At the hybrid DFT (HSE06) level, Mg_Nb in cubic Laves phase NbCo2 (1 in 8) shows an average DOS within approximately ±0.4 eV of the Fermi level of 0.502 states/eV per atom, a spin polarization ratio near the Fermi energy of 2.62 %, a M_tot per cell of 34.63 μ_B and a highest spin moment of any atom of 2.182 μ_B.
At the optB88-vdW level, Hg_Ag (site 2 of 2) in BaAg2SnS3Se [P1] (1 in 8) shows a calculated widest DOS gap near the Fermi level EF of 0.499 eV and a calculated electronic gap between occupied and empty levels of 0.000 eV.
At the DFT-PBEsol level, a neutral Al vacancy (5-fold site) in La2Pd4InAl3 [C222] (30-atom cell, from the pure elements) (remark: doubtful) shows an energy of formation of 1.7 eV.
At the r2SCAN+SOC level, Cd_Al in Nb2Mo2AlC3 [P63/mmc] (25% Cd) shows an average DOS within approximately ±0.4 eV of the Fermi level of 0.417 states/eV per atom.
According to hybrid DFT (HSE06), melilite-type Ba2CuGe2O7(100) (8.5 Å film) has a total magnetic moment per atom of 0.1 Bohr magnetons per atom.
According to DFT-PBEsol, neutral V_Al (site 1 of 4) in ordered Sr0.75Ca0.25Al2 [Cm] (36-atom cell, from the pure elements) has an energy of formation of 1.4 eV.
At the DFT-PBEsol level, ScTi2Ru3(110) [P4/mmm] (8.7 Å film) shows a work function of 4.4 eV.
According to DFT (r2SCAN), Ag4Hg2Sn2S5ClSe2 [P1] (close pair) (remark: doubtful) has a pair interaction energy (negative = attractive) of -1.245 eV.
At the rVV10 level, P_Se (site 5 of 5) in ordered Ga0.625Al0.375Te0.375Se0.625 [P3m1] (1 in 15) shows a calculated electronic gap between occupied and empty levels of 0.000 eV.
At the hybrid DFT (HSE06) level, neutral As_Sn in Y10Sn3As3 [P-62m] (32-atom cell) shows an average DOS within approximately ±0.4 eV of the Fermi level of 0.568 states/eV per atom.
According to DFT (r2SCAN), neutral Cr_Te (site 1 of 2) in CsCrTe2 [R3m] (28-atom cell) has a M_tot per cell of 29 μ_B and a highest spin moment of any atom of 4.136 μ_B.
At the DFT-PBEsol level, BaLaNiO4 [Cmcm] (remark: doubtful: the average over energy may be far from the value at the Fermi level itself, and can even change the other way) shows an average DOS within approximately ±0.4 eV of the Fermi level of 0.196 states/eV per atom.
According to DFT-PBEsol, the (11-20) surface of RhCo2Ni [P3m1] (5.1 Å film) has an average DOS within approximately ±0.2 eV of the Fermi level of 1.363 states/eV per atom, a spin polarization ratio near the Fermi energy of -64.73 % and a highest spin moment of any atom of 1.982 μ_B.
According to r2SCAN+rVV10, Sn_Cr (site 1 of 2) in CaCr2HfO6 [R3] (1 in 8) has a M_tot per cell of 4 μ_B and a highest spin moment of any atom of 2.737 μ_B.
According to HSE06+D3(BJ), P substituting for Se (site 3 of 3) in Hf2SnSSe5 [Cm] (1 in 30) (remark: doubtful: it includes the strain energy of another functional's geometry) has a substitution energy of 2.5 eV.
At the r2SCAN+D3(BJ) level, neutral V_Br in bromine monochloride [Cmcm] (32-atom cell) shows a mean outward relaxation of the nearest neighbours around the defect of -0.239 Å and a maximum host-atom displacement Δr_max of 0.246 Å.
According to hybrid DFT (HSE06), LiMgCdScTe4 [C2] (remark: doubtful: it includes the strain energy of another functional's geometry) has a ΔE_mix vs. I-42m LiCd2ScTe4 and I-42m LiMg2ScTe4 of 0.135 meV per atom.
According to PET-OMAD-S+D3(BJ) (machine-learned potential), ordered GaP0.8Sb0.2 [I-4] has a bulk modulus B of 77 GPa.
According to DFT (r2SCAN), Te_Br (next to 5 Cs and 1 Rb) in ordered Cs0.75Rb0.25Br [Cmmm] (1 in 16) (remark: doubtful: two programs disagree under PBEsol) has a highest spin moment of any atom of 0.790 μ_B.
According to DFT (r2SCAN), Mg3PdAl [Pmmn] has a ρ of 3.559 g/cm3, a mean distance to the closest neighbouring atom of 2.595 Å, a cell parameter a of 4.556 Å, a length of lattice vector b of 7.934 Å, a c lattice constant of 5.325 Å and an average nearest-neighbor distance around Al (CN = 10) of 2.882 Å.
At the r2SCAN+D3(BJ)-ATM level, Si substituting for Te (6-fold site) in rhombohedral Bi2Te3 [R-3m] (1 in 21) shows a substitution energy of 3.1 eV.
At the PET-OMat-S (machine-learned potential) level, Au substituting for Ir (site 1 of 2) in Ti6Ir7Al16 [Fm-3m] (1 in 7) shows a substitution energy of 1.0 eV.
According to HISS, Au5Ag2In3(001) [C2/c] (5.2 Å film) has a calculated band gap Eg of 0.0 eV.
According to hybrid DFT (HSE06), Sn2TiTe5Se [Cm] (remark: doubtful: it includes the strain energy of another functional's geometry) has a ΔE_mix vs. P-31m Sn2TiSe6 and P-31m Sn2TiTe6 of -0.102 meV per atom.
At the hybrid DFT (HSE06) level, Nb_Mo (6-fold site) in Mo3C2Si [P63/mmc] (1 in 24) (remark: doubtful: the cells may differ in a second way, such as a distortion that only some of them made, so their differences needn't come from the stated change) shows a substitution energy of -2.0 eV.
At the hybrid DFT (HSE06) level, Mn_Mo in Mo3S4 [R-3] (1 in 12) shows a calculated widest DOS gap near the Fermi level EF of 0.763 eV and a calculated electronic gap between occupied and empty levels of 0.000 eV. Experimentally, undoped Mo3S4 (Mo6PbS8 type, R-3) has a band gap of 0 eV (a metal, no gap).
At the DFT-PBEsol level, the (001) surface of Au5Sn4 [I4/m] (4.1 Å film) shows a work function of 4.3 eV.
According to PET-OMAD-S (machine-learned potential), ordered ZnSn0.25Si0.75P2 [C2] has an E_f of -0.3 eV atom⁻¹.
According to hybrid DFT (HSE06), a freestanding sheet of In4S5Br (close pair) (remark: doubtful: it includes the strain energy of another functional's geometry) has a pair interaction energy (negative = attractive) of -0.817 eV.
According to hybrid DFT (HSE06), HfTiZnGa [I-4m2] (remark: doubtful: it includes the strain energy of another functional's geometry) has an E_f of -0.3 eV atom⁻¹.
According to hybrid DFT (HSE06), V4Mo5(100) [I4/mmm] (9.1 Å film) (remark: doubtful: it includes the strain energy of another functional's geometry) has a surface energy γ of 3.6 J m⁻².
At the hybrid DFT (HSE06) level, a neutral H interstitial in VMo3N4 [P-6m2] (32-atom cell, from the pure elements) (remark: doubtful: it includes the strain energy of another functional's geometry) shows an energy of formation of 1.2 eV.